DFT results

PET-OMAD-S (machine-learned potential) predicts that epsilon-titanium hydride(101) surface in No. 139 (12.6 Å film) has an E_surf of 1.37 J/m².
GGA-PBEsol gives ordered CdSe0.5S0.5 in No. 8 a unit-cell parameter a of 7.296 Å, a b of 4.212 Å, a lattice parameter c of 7.310 Å, a density of 5.265 g/cc, a mean nearest-neighbour distance of 2.553 Å and an average distance d_avg from S to the 4 nearest atoms of 2.545 Å.
GGA-PBE predicts that MnBi (manganese bismuth) in No. 194 has a formation enthalpy of 0.19 eV per atom. Experimentally, it has a formation enthalpy of -4.7 kcal/mol (298 K).
PBE+U gives K2NiF6 (potassium hexafluoronickelate(IV)) in No. 225 a cell volume per atom of 15.6 Å^3/atom.